Simulation summary

At the r2SCAN level, Os_N in tetragonal Nb4N3 (No. 139) (most stable of the symmetry-inequivalent sites) shows a Bader charge of Os of -1.70 e, a magnetic moment of Os of 0 μB, a relaxation volume of 18.7 Å³ and a shortest Os-Nb distance of 2.40 Å.

At the r2SCAN level, Os_B in hexagonal ZrB2 (No. 191) shows a Bader charge of Os of -1.50 e, a magnetic moment of Os of 0 μB, a relaxation volume of 18.0 Å³ and a shortest Os-B distance of 2.03 Å.

At the r2SCAN level, Os_Ta in trigonal Ta2N (No. 162) shows a Bader charge of Os of -0.40 e, a magnetic moment of Os of 0 μB, a relaxation volume of -2.4 Å³ and a shortest Os-N distance of 2.06 Å.

At the r2SCAN level, diffusion of interstitial Os in orthorhombic MoN (No. 62) (cell edges ordered b < c < a) shows a Bader charge of Os (at the transition state) of -0.04 e, a magnetic moment of Os (at the transition state) of 0 μB, a relaxation volume (at the transition state) of 24.8 Å³, a shortest Os-N distance (at the transition state) of 1.83 Å and a shortest Os-Mo distance (at the transition state) of 2.24 Å.